formula & case & method & remark & result \\
\hline
SiH2I2 + CH3C(O)OH → SiHI2OC(CH3)(O) + H2 (gas-phase protonolysis) & - & ωB97X-D3(BJ) & - & R_Si–H (reacting bond in reactant 1) 1.48 Å; Mayer's bond order for the reacting silicon-hydrogen bond in the first-listed reactant 0.94; first reactant's Hirshfeld charge on silicon 0.24 e; length of the reacting H–O bond in the second reactant 0.97 Å; Mayer bond order of the second reactant's reacting hydrogen–oxygen bond 0.95 \\
first transition state in the aqueous oxidation of the Si-H bond of Si(SiH3)F2-H (a cluster model of silicon) by H2O2 with HF & 3 further explicit waters, etchant at 1 mol/L, its parts already together, multistep oxidation; at this point: Si-O forms and H transfer & B3LYP-D4/C-PCM & - & Si-H bond distance (bond to the leaving group) 1.483 Å; imaginary frequency magnitude 388 cm-1; bond-forming Si–O distance 1.934 Å; angle between the forming bond and the leaving-group bond 81 degrees \\
the intermediate in the aqueous oxidation of the Si-H bond of SiH(SiH3)2-H (a cluster model of silicon) by HO2⁻ & 4 further explicit waters, etchant at 1 mol/L, multistep oxidation; at this point: adduct & B3LYP-D4/C-PCM & - & Si-H bond distance (bond to the leaving group) 1.495 Å; Si-O bond length (entering group) 1.950 Å; new bond–leaving group bond angle 88 degrees \\
second transition state in the aqueous cleavage of the Si-H bond of Si-H on the dimer of a nine-atom cage cut from Si(100) and capped with H (a cluster model of silicon) by HF2⁻ with NH4⁺ & 3 further explicit waters, etchant at 1 mol/L, its parts already together, associative path; at this point: Si-H breaks and H transfer & B3LYP-D4/C-PCM & - & Si-H bond distance (bond to the leaving group) 1.827 Å; imaginary frequency magnitude 363 cm-1 \\
the first transition state in the aqueous cleavage of the Si-H bond of Si(OH)-H on an edge of a ten-atom cage cut from silicon and capped with H, as on a (100) face (a cluster model of silicon) by OH⁻ with N(CH3)4⁺ & 3 further explicit waters, etchant at 1 mol/L, its parts already together, associative path; at this point: Si-O forms & B3LYP-D4/C-PCM & - & Si-H bond distance (bond to the leaving group) 1.510 Å; imaginary frequency magnitude 78 cm-1; bond-forming Si–O distance 2.542 Å; angle between the forming bond and the leaving-group bond 171 degrees \\
gas-phase oxidative addition Rh(EtCp) + SiH2Cl2 → RhH(SiHCl2)(EtCp) & - & ωB97X-D3(BJ) & a species has a lower, rearranged form; an atom bridges the metal and another atom in the product & internuclear distance R(Si-H) of the ruptured bond in the reaction product 2.22 Å; product Mayer bond order for the broken silicon–hydrogen bond 0.19; length of the newly formed Rh–Si bond in the product 2.19 Å; Mayer bond order between the newly bonded Rh and Si atoms in the product 0.96; length of the newly formed Rh–H bond in the product 1.57 Å; Mayer bond order between the newly bonded Rh and H atoms in the product 0.74 \\
second transition state in the aqueous cleavage of the Si-H bond of Si(SiH3)3-H (a cluster model of silicon) by OH⁻ & 1 further explicit water, etchant at 1 mol/L, associative path; at this point: Si-H breaks and H transfer & B3LYP-D4/C-PCM & - & Si-H bond distance (bond to the leaving group) 2.459 Å; imaginary frequency magnitude 193 cm-1 \\